Computed values

crystal & symmetry & functional & result \\
\hline
monoclinic Zr$_6$Ni$_2$N & C2/m, no. 12 & DFT-r2SCAN & elastic constant (C44) 57.2 GPa; elastic constant (C55) 46.1 GPa; elastic constant (C66) 58.5 GPa; elastic constant (C15) 9.5 GPa; elastic constant (C25) 10.9 GPa; elastic constant (C35) -1.0 GPa \\
monoclinic C$_7$H$_{10}$N$_2$ & P2$_1$/c, no. 14 & r2SCAN+rVV10 & elastic constant (C46) -2.8 GPa \\
monoclinic CsO$_3$ (cesium ozonide) & P2$_1$/c, no. 14 & DFT-r2SCAN & elastic constant (C11) 25.0 GPa; elastic constant (C12) 11.7 GPa; elastic constant (C13) 11.2 GPa; elastic constant (C22) 20.9 GPa; elastic constant (C23) 10.6 GPa; elastic constant (C33) 36.7 GPa \\
orthorhombic SrAgAl$_2$ & Cmcm, no. 63 & DFT-r2SCAN & elastic constant (C44) 23.2 GPa; elastic constant (C55) 47.2 GPa; elastic constant (C66) 19.3 GPa \\
monoclinic La$_3$PdSi$_3$ & C2/m, no. 12 & DFT-r2SCAN & elastic constant (C44) 48.8 GPa; elastic constant (C55) 38.3 GPa; elastic constant (C66) 36.1 GPa; elastic constant (C15) 5.4 GPa; elastic constant (C25) 4.7 GPa; elastic constant (C35) 12.1 GPa \\
orthorhombic La$_3$Pt$_4$Sn$_4$ & Immm, no. 71 & DFT-r2SCAN & elastic constant (C44) 40.9 GPa; elastic constant (C55) 30.7 GPa; elastic constant (C66) 53.5 GPa \\
C49 titanium disilicide & Cmcm, no. 63 & DFT-r2SCAN & elastic constant (C44) 130 GPa; elastic constant (C55) 143 GPa; elastic constant (C66) 120 GPa \\
orthorhombic Y$_2$AgSi$_3$ & Imm2, no. 44 & DFT-r2SCAN & elastic constant (C44) 67.1 GPa; elastic constant (C55) 55.8 GPa; elastic constant (C66) 67.1 GPa \\
monoclinic Y$_2$Sc$_3$Sb$_2$ & C2/m, no. 12 & r2SCAN+rVV10 & elastic constant (C46) 4.9 GPa \\
BaFe2Se4 & I4/m & DFT-r2SCAN & elastic constant (C16) -8.7 GPa \\
triclinic Mg$_3$Fe$_3$(PO$_4$)$_4$ & P1, no. 1 & r2SCAN+U & elastic constant (C11) 209 GPa; elastic constant (C12) 69.0 GPa; elastic constant (C13) 68.5 GPa; elastic constant (C22) 105 GPa; elastic constant (C23) 33.6 GPa; elastic constant (C33) 121 GPa \\
orthorhombic Zn$_2$BeO$_3$ & Imm2, no. 44 & DFT-r2SCAN & elastic constant (C44) 98.4 GPa; elastic constant (C55) 88.6 GPa; elastic constant (C66) 33.7 GPa \\
tetragonal TiTaMn & I4mm, no. 107 & DFT-r2SCAN & elastic constant (C11) 370 GPa; elastic constant (C12) 92.0 GPa; elastic constant (C13) 117 GPa; elastic constant (C33) 310 GPa; elastic constant (C44) 75.1 GPa; elastic constant (C66) 43.4 GPa \\
tetragonal GaCrWO$_6$ & P4$_2$nm, no. 102 & r2SCAN+U & elastic constant (C11) 302 GPa; elastic constant (C12) 207 GPa; elastic constant (C13) 150 GPa; elastic constant (C33) 468 GPa; elastic constant (C44) 117 GPa; elastic constant (C66) 216 GPa \\
orthorhombic Zr$_3$Ta & Pmmn, no. 59 & DFT-r2SCAN & elastic constant (C11) 178 GPa; elastic constant (C12) 109 GPa; elastic constant (C13) 70.5 GPa; elastic constant (C22) 133 GPa; elastic constant (C23) 84.7 GPa; elastic constant (C33) 153 GPa \\
triclinic C$_{10}$H$_{23}$NOZn & P$\bar{1}$, no. 2 & r2SCAN+rVV10 & elastic constant (C44) 3.2 GPa; elastic constant (C55) 4.2 GPa; elastic constant (C66) 6.1 GPa; elastic constant (C14) -0.1 GPa; elastic constant (C15) -1.1 GPa; elastic constant (C16) -2.6 GPa \\